compound	space group	case	functional	remark	net magnetization [μ_B/atom]	experimental value
MnCoGe	I4mm	-	PBEsol+SOC	-	0.97	MnCoGe (TiNiSi type, Pnma): saturation moment per atom 1.38 μB
TaNi7	C2/m, monoclinic	ferromagnetic (010) planes stacked antiferromagnetically	PBEsol	-	0.00	-
MnRu2Zn	Fm-3m, cubic	-	r2SCAN	not the ground state; doubtful	0.50	-
CuNb2O6	P42/mnm, tetragonal	-	r2SCAN	-	0.11	-
MnAu6Ag2	C2/m	+1.2% biaxial strain in the (100) plane	r2SCAN	-	0.50	-
MoRuCoAl	Pmmm, orthorhombic	fixed TaRuCoAl cell	LDA	-	0.39	-
Fe3Zn	I4/mmm, tetragonal	-	WC	-	1.72	-
Co4Pd3Ni2	C2/m, monoclinic	-	r2SCAN	-	1.11	-
Mn3SiTe4	I-42m	-	PBEsol	not the ground state	1.63	-
tetragonal Ruddlesden–Popper Ca3Mn2O7	-	-	PBEsol	not the ground state	0.50	-
MnAuNiAl	Pmmm, orthorhombic	fixed MnRhNiAl cell	HSE06	doubtful: it relaxed to a cell whose proportions differ from the given one's by over 8%	1.23	-
FePt12In3	P4/mmm	-	PBEsol	-	0.28	-
LaMnO3	C2/m	-	PBEsol	not the ground state	0.00	-
V6GeGa	Pm-3	at 6 GPa	r2SCAN	-	0.28	-
corundum-type V2O3	-	shear strain of +3.38% between the [0001] and [11-20] directions	PBEsol	-	0.44	-
GdY3Al4O12	Pm	on the lattice of GdY3Sc4O12	HSE06	-	0.35	-
Fe3C2	Cmcm, orthorhombic	-	HISS	doubtful: the cell isn't fully relaxed	1.59	-
LiMgFeO3	Imm2, orthorhombic	-	DD-RSH-CAM	-	0.00	-
Mo2Co5Ni	Amm2, orthorhombic	-	HSE06	-	0.69	-
TiV3Te8	R-3m, rhombohedral	up-up-down spin configuration	r2SCAN+D3(BJ)	-	0.14	-
MnN	I4/mmm, tetragonal	(100) biaxial strain, ε = +1%	PBEsol	-	0.00	-
RuCo4Ni	P3m1	-	PBEsol	-	1.07	-
Nb5CrMn4	P4/mmm, tetragonal	(001) biaxial strain, ε = -3%	PBEsol	-	0.00	-
Ba4IrO6	R-3c, rhombohedral	-	HLE17	-	0.09	-
CoPt2Ni8	C2/m, monoclinic	(010) biaxial strain, ε = -1%	PBEsol	-	0.68	-
Ta2CrMn3	R-3m, rhombohedral	parallel magnetic moments	AM05	-	0.40	-
Cr3Zn3O8	R-3m	spins parallel	PBEsol	-	0.57	-
Sc6IrCo5	Cmmm, orthorhombic	+3% [001] uniaxial strain	HSE12s	-	0.16	-
MgLa2CoCu	P4/mmm, tetragonal	fixed MgLa2CoAg cell	HSE06	-	0.00	-
SmNiSi	I41md, tetragonal	-	PBEsol+SOC	-	1.85	-
Mn2AgAl3	P4/mmm, tetragonal	-1.5% [001] uniaxial strain	r2SCAN	-	0.97	-
Tl3ErV2O8	P-3m1, trigonal	-	PBEsol0	-	0.21	-